orthorhombic MgAlGaO₄ (Imma, #74) by PBEsol → atomic volume 10.0 Å³ per atom
tetragonal SrRhZn (1 0 0) (P4/nmm, #129), film thickness 6.7 Å by HSE03 (remark: doubtful: it includes the strain energy of another functional's geometry) → surface energy per unit area 0.84 J m-2
monoclinic ScAl₂N₃ (Cm, #8) by HSE06 → computed band gap 4.86 eV
tetragonal Hf₂Au₃ (1 1 0) (I4/mmm, #139), film thickness 7.3 Å by HSE06 → density of states within about 0.2 eV of the Fermi energy 0.546 states/eV per atom
orthorhombic Rb₅Au₃O₂ (1 0 0) (Pbam, #55), film thickness 11.0 Å by HSE06 → E_vac − E_VBM 3.34 eV
monoclinic In₃GaSe₄ (Cm, #8), free-standing 2D crystal, 1-layer-thick film by HSE06+BSE → binding energy of the first direct exciton 0.535 eV
rhombohedral UO₂F₂ (R3̄m, #166), free-standing 2D crystal, 3-layer by LDA+SOC → EA 7.05 eV
TiAuAl (I4mm), (110) surface, 10.4 Å film by PBEsol → surface energy per unit area 1.62 J m-2